DFT results

Task: estimate the HSE06 result for the Liᵢ–Lu_Hf complex in monoclinic HfO₂ (charge +1, spin 1/2, about C1 symmetry, nucleus: O with 1 Li at 1.80 Å, 2 Hf at 2.05 to 2.16 Å and 1 Lu at 2.21 Å, 2.82 Å from the atom with the most spin) (remark: the sign means little, as η is near 1).
Answer: ¹⁷O quadrupolar coupling constant CQ 0.91 MHz and asymmetry parameter of the electric-field-gradient (EFG) tensor 0.93

Q: What does r2SCAN on HSE06 geometries give for the point defect Cr_Al in alpha-Al₂O₃ (charge +2, spin 1/2, about C1 symmetry, nucleus: O with 1 Cr at 1.78 Å and 3 Al at 1.92 to 2.16 Å, 1.78 Å from the atom with the most spin)?
A: The ¹⁷O quadrupolar coupling constant CQ is -2.99 MHz and the net spin within the atom's Voronoi cell is -0.006 electrons.

Q: What does DD-PBE0 on HSE06 geometries give for the point defect Nb_Zr in monoclinic ZrO₂ (charge 0, spin 1/2, about C1 symmetry, nucleus: O with 2 Zr at 2.07 to 2.08 Å and 1 Nb at 2.08 Å, 2.08 Å from the atom with the most spin) (remark: the sign means little, as η is near 1)?
A: The ¹⁷O quadrupolar coupling constant CQ is 1.05 MHz.